First-principles data

Crystal	System	Method	Remark	Result
bond scission of adsorbed SiI3N(CH3)2 that gives N(CH3)2* and SiI3* on the Si-terminated (10-12) surface of TaSi2	-	r2SCAN+rVV10//rev-vdW-DF2	the same calculation in rev-vdW-DF2 missed its lab check; only an estimate, as no saddle converged; further bonds break past the saddle	activation barrier relative to the adsorbed reactant 0.14 eV; transition-state energy relative to the gas-phase reactant -0.80 eV
H-terminated Si(001)-(2×1) under −3.0% in-plane strain	reaction H(g) + H* → H2(g) (abstraction by a radical) at a surface Si atom, 2.22 nm² slab cell	HSE06-D3(BJ)//r2SCAN+rVV10 with a ωB97M-V cluster correction	r2SCAN+rVV10 missed its lab check on barriers; no saddle was found	overall energy barrier including desorption (largest rise from any state to a later one) 0.06 eV
acid dissociation [Pd(NH3)3(H2O)]²⁺ ⇌ [Pd(NH3)3(OH)]⁺ + H⁺ in water	-	PBE0-D3(BJ)/SMD//B3LYP-D4 with no outer waters and a literature proton hydration energy	the same calculation in ωB97M-V/SMD missed its lab check; the method's mean absolute error on like measurements is 4.1 log units	pKa (25 °C) 7.0
OH-terminated amorphous HfO2 (6.7 OH nm⁻²)	C atom (bonded to H, O and 2 C) of intact adsorbed iPrOH, areal coverage of 0.84 per square nanometer	r2SCAN ΔSCF on r2SCAN+rVV10 geometries	not checked against measurements; one small patch, and a learned potential made the glass	core-level C 1s binding-energy shift (relative to C bonded to H, O and 2 C in gaseous iPrOH) -0.89 eV; initial-state part of the C 1s shift (relative to C bonded to H, O and 2 C in gaseous iPrOH) 0.55 eV; final-state (screening) part of the C 1s shift (relative to C bonded to H, O and 2 C in gaseous iPrOH) -1.44 eV